MACE-MPA-0 (machine-learned potential) gives Au incorporated on the Pd sublattice (next to 4 La and 8 Pd) in tetragonal BiPd$_6$La in P4/mmm, No. 123 (substituted fraction x = 1/24) a substitutional energy of 0.2 eV.
BEEF-vdW predicts that Sn incorporated on the W sublattice in orthorhombic WBa$_2$O$_5$ in Pnma, No. 62 (substituted fraction x = 1/4) (remark: doubtful: it includes the strain energy of another functional's geometry) has a substitutional energy of 6.7 eV.
PET-OMat-S+D3(BJ) (machine-learned potential) gives Cl substituting for Se in Cu2CdSiS2Se2 in Fmm2 (1 in 8) a substitutional energy of 0.3 eV.
hybrid DFT (HSE06) predicts that Si incorporated on the Ga sublattice (site 2 of 3) in trigonal Ga$_3$In$_3$N$_4$As$_2$ in P3m1, No. 156 (substituted fraction x = 1/9) has a substitutional energy of -0.2 eV.
PET-OMat-S (machine-learned potential) gives Zn incorporated on the Li sublattice in cubic Ta$_4$SrLi$_3$O$_{12}$ in Im$\bar{3}$, No. 204 (substituted fraction x = 1/6) a substitutional energy of 3.6 eV.
DFT (PBEsol) predicts that Ag substituting for Si in Bi4Si3O12 in I-43d (1 in 6) has a substitutional energy of 10.9 eV.
SevenNet-0 (machine-learned potential) predicts that Te incorporated on the As sublattice (site 3 of 4) in monoclinic Ga$_3$InAs$_4$ in Pm, No. 6 (substituted fraction x = 1/16) has a substitutional energy of 0.2 eV.
DFT (LDA) predicts that S incorporated on the O sublattice (site 2 of 3) in orthorhombic barium metasilicate in P2$_1$2$_1$2$_1$, No. 19 (substituted fraction x = 1/24) (remark: doubtful: it includes the strain energy of another functional's geometry) has a substitutional energy of 3.4 eV.